Y3Ga5 (Pnma) by DFT (r2SCAN) (remark: metallic, and in good metals electrons carry most of the heat) -> bulk over shear modulus 1.93, longitudinal sound speed 4.64 km/s, transverse sound speed 2.57 km/s, mean sound speed 2.86 km/s, Debye temperature 309 K, minimum lattice thermal conductivity 0.71 W/(m K)